crystal	symmetry	system	functional	remark	result
SiF* dissociation to F* and Si* on Si-terminated PtSi(011) (indexed with b < a < c)	-	-	rev-vdW-DF2	not checked against measurements	ΔE_rxn (species adsorbed separately) -0.28 eV
non-crystalline In-Zn oxide of metal composition In:Zn = 1:3	-	mean spectrum of 8 random O atoms, pristine, quenched model 1, 1 eV broadening, energies calibrated against the measured ZnO peak	r2SCAN with a full core hole	such values missed their lab check; a learned potential made the glass	O K-edge onset energy (σ = 0.25 Mb) 531.78 eV; centre of gravity of the oxygen K-edge X-ray absorption spectrum over 528–548 eV 538.49 eV; energy position E_max of the only O K-edge XAS maximum 533.9 eV
amorphous Si3N4 substrate covered with NH2 at 4.3 per nm² and NH at 4.3 per nm²	-	etch step (*N)3Si(NH2) + H2O(g) → (*N)2Si(NH2)(OH) + *NH (H2O breaking the Si-N back bond), at the Si atom initially coordinated to four N atoms at 1.72, 1.75, 1.77 and 1.77 Å, breaking the 1.77 Å bond, 1.16 nm² supercell	rev-vdW-DF2//r2SCAN+rVV10	not checked against measurements; one patch of a glass that a learned potential made; one site of one small amorphous model; the surface is metastable, as it has a lower form	adsorption energy E_ads before reaction (negative = exothermic) -0.66 eV; energy of reaction from isolated reactants to product at the most favorable site sampled -0.62 eV
Mo/Mo(211), single adatom	-	-	DFT (PBEsol)	the same calculation in r2SCAN+rVV10 missed its lab check on metal adatoms	adsorption energy relative to the free atom (negative = bound) -6.237 eV
gaseous BH2Br⁺	-	doublet, cation of: bromoborane	ωB97X-D3(BJ)	-	energy of zero-point vibrations 0.495 eV
EuGe2-type CaSi2	P-3m1, #164	cell and coordinates from the r²SCAN meta-GGA	DFT (r2SCAN)	-	ρ₀λ product along a (constant mean free path approximation) 33.0 ×10⁻¹⁶ Ω m²; ρ₀λ product along c (constant mean free path approximation) 60.4 ×10⁻¹⁶ Ω m²; resistivity times electron mean free path (same λ for all states, from the directional mean of the conductivity) 38.9 ×10⁻¹⁶ Ω m²
In-Ga-Zn oxide (amorphous, 1:3:6 metal atomic ratio)	-	O atom (neighbours Zn at 1.92 Å (which has 4 O), Zn at 1.98 Å (4 O), In at 2.03 Å (5 O)), quenched sample #4, defects: none, rearranged to lower energy, broadening: 1 eV, energy calibration: measured ZnO peak	r2SCAN with a full core hole	not checked against measurements; a learned potential made the glass	cross section at the 1st of 4 maxima in the O K-edge NEXAFS spectrum 0.79 Mb; X-ray absorption cross-section σ at the 2nd of 4 O K-edge peaks 0.88 Mb; O K-edge XANES peak cross-section (peak 3 of 4) 0.43 Mb; σ_peak (O K-edge, peak 4 of 4) 0.40 Mb
an N vacancy near the interface of SiO2 on GaN(1-100)	-	0.6 Å into the GaN from interface 2, at a site bonded to 3 Ga + 1 Si	hybrid DFT (HSE06)	one site in one model; the defect moves or rebonds away from this site; includes a wider rearrangement of the stack; not converged with the cell's size; this method missed its lab check; includes rebonding	ΔQ = (Σ m_i ΔR_i²)^½ between charge states +3 and +1 20.7 amu^½ Å
interstitial fluorine in amorphous indium gallium zinc oxide (In:Ga:Zn = 5:1:3)	-	fluorine incorporated as fluoride, bridging gallium (1.99 Å) and indium (2.21 Å), defect charge -1	DFT (r2SCAN)	a learned potential made the glass	harmonic frequency of the defect's highest localized mode with the host clamped 390 cm^-1; Bader partial charge on that fluorine -0.81 e
isolated system of one neutral aluminum atom and one neutral technetium atom	-	b = 0 trajectory on the lowest electronic state found, as a function of relative translational energy	scalar-relativistic PBE0	not checked against measurements	minimum interatomic separation R_min in a collision at 1 eV 1.779 Å; minimum interatomic separation R_min in a collision at 3 eV 1.681 Å; minimum interatomic separation R_min in a collision at 10 eV 1.492 Å; minimum interatomic separation R_min in a collision at 30 eV 1.262 Å; minimum interatomic separation R_min in a collision at 100 eV 0.995 Å; minimum interatomic separation R_min in a collision at 300 eV 0.746 Å
Ru (0001), bare	-	reaction Zr(NMe2)4 → C8H23N4Zr* + H* (by C-H scission; Zr(NMe2)4 = tetrakis(dimethylamido)zirconium), A = 1.01 nm² per cell	RPBE//r2SCAN+rVV10	r2SCAN+rVV10 missed its lab check on barriers; crowded by its periodic images	activation energy E_a referenced to the adsorbed state 0.48 eV; E_TS relative to the separated reactants 0.74 eV
the gas-phase dissociation Ru(C2Me2)(CO)4⁺ → Ru(CO)4 + MeC≡CMe⁺	-	C2Me2: 2-butyne	ωB97M-V//ωB97X-D3(BJ)	not checked against measurements	energy of dissociation at 0 K 3.33 eV